First-principles data

OH-covered wurtzite ZnO(0001) with 5.6 bridging OH groups per nm², reaction O-Sn(NMe2)3* + H2O → O-Sn(NMe2)2(OH)* + HNMe2 (co-reactant's ligand exchange; following O-H* + Sn(NMe2)4 → O-Sn(NMe2)3* + HNMe2; the grafted Sn is bonded to one O and one OH of the surface), 1.08 nm² simulation cell by r2SCAN+rVV10 (remark: the polar slab has an unscreened field) → length of the new Sn-O bond in the product 2.01 Å, length of the new H-O bond in the product 0.96 Å